DFT results

According to r2SCAN+rVV10, triclinic Rb3Na3Gd2Br12 (P1) has a heat of formation of -2.0 eV/atom.
According to GGA-PBE, orthorhombic K3Au2 (Pnma) has a heat of formation of -0.2 eV/atom.
According to r2SCANh, tetragonal Ba2SrHf2O7 (I4/mmm) has a heat of formation of -3.5 eV/atom.
According to r²SCAN, rhombohedral LaTi(BO3)2 (R-3) has a heat of formation of -3.1 eV/atom.
According to HSE06, monoclinic Ba3Si2O7 (C2) has a heat of formation of -3.0 eV/atom.
At the GGA-PBE level, trigonal CsHgCl3 (P3_221) shows a heat of formation of -1.2 eV/atom.
According to r2SCAN+rVV10, hexagonal LuTeF (P6_3/mmc) has a heat of formation of -2.7 eV/atom.
At the r2SCAN+rVV10 level, monoclinic CsAgCl4 (C2/c) shows a heat of formation of -1.2 eV/atom.